First-principles data

crystal	space group	case	functional	remark	result
ScAu5	P-62m	-	optB88-vdW	doubtful: the average over energy may be far from the value at the Fermi level itself, and can even change the other way	D(E) averaged from about 0.2 eV below to about 0.2 eV above EF 0.518 states/eV per atom
HfZrSe3Te	P3m1, no. 156	-1% (0001) biaxial strain	LDA+SOC	-	D(E) averaged from about 0.2 eV below to about 0.2 eV above EF 0.213 states/eV per atom
IrO2	P42/mnm	+1% uniaxial strain along [110]	r2SCAN	-	D(E) averaged from about 0.2 eV below to about 0.2 eV above EF 0.485 states/eV per atom; ħω_p (directional average) 3.866 eV; direction-averaged resistivity scaling figure of merit (ρ0λ) 12.11 10⁻¹⁶ Ω m²; E_strain 1.531 meV per atom; stress along the uniaxial loading direction (positive for tension) 4.515 GPa
ZrIrGa5	P4/mmm, no. 123	-	r2SCAN	-	D(E) averaged from about 0.2 eV below to about 0.2 eV above EF 0.340 states/eV per atom
Ru2Ga3	I4/mmm	-	r²SCAN+D3(BJ)	-	D(E) averaged from about 0.2 eV below to about 0.2 eV above EF 0.376 states/eV per atom
TiV2Sb	Ama2, no. 40	at the lattice parameters of TiNb2Sb	HSE06	-	D(E) averaged from about 0.2 eV below to about 0.2 eV above EF 0.780 states/eV per atom
Hf4GeC2P	P-6m2, no. 187	-	r2SCAN	-	D(E) averaged from about 0.2 eV below to about 0.2 eV above EF 0.288 states/eV per atom
HfZr2AlC4	Pmmm, no. 47	-	LAK	-	D(E) averaged from about 0.2 eV below to about 0.2 eV above EF 0.392 states/eV per atom
VHf2S2Se4	C2	on the lattice of SnHf2S2Se4	rVV10	-	D(E) averaged from about 0.2 eV below to about 0.2 eV above EF 0.486 states/eV per atom; degree of spin polarisation around EF 85.39 %; largest local magnetic moment (spin contribution) 1.329 Bohr magnetons
Ca3PtAl3Sn2	P-62m, no. 189	-	HSE06	doubtful: the average over energy may be far from the value at the Fermi level itself, and can even change the other way	D(E) averaged from about 0.2 eV below to about 0.2 eV above EF 0.302 states/eV per atom
Au2Cu3	I4/mmm	at 12 GPa	WC	-	D(E) averaged from about 0.2 eV below to about 0.2 eV above EF 0.282 states/eV per atom
V6WSn	Pm-3, no. 200	-	LDA	-	D(E) averaged from about 0.2 eV below to about 0.2 eV above EF 0.810 states/eV per atom
Ir2CoAl3	P4/mmm, no. 123	-	LDA	-	D(E) averaged from about 0.2 eV below to about 0.2 eV above EF 0.291 states/eV per atom; largest local magnetic moment (spin contribution) 0.000 Bohr magnetons
HfPd2Cu	I4/mmm	-	vdW-DF3-opt2	-	D(E) averaged from about 0.2 eV below to about 0.2 eV above EF 0.371 states/eV per atom; average band velocity magnitude at EF 5.440 10⁵ m/s
WRu3Al2	P4/mmm	+2% biaxial strain in the (100) plane	HISS	-	D(E) averaged from about 0.2 eV below to about 0.2 eV above EF 0.263 states/eV per atom; avg. in-plane stress (+ = tension) 8.658 GPa
Y2AgSi	Amm2, no. 38	-	LDA	-	D(E) averaged from about 0.2 eV below to about 0.2 eV above EF 0.821 states/eV per atom; average band velocity magnitude at EF 2.477 10⁵ m/s; ħω_p (directional average) 2.401 eV; direction-averaged resistivity scaling figure of merit (ρ0λ) 27.54 10⁻¹⁶ Ω m²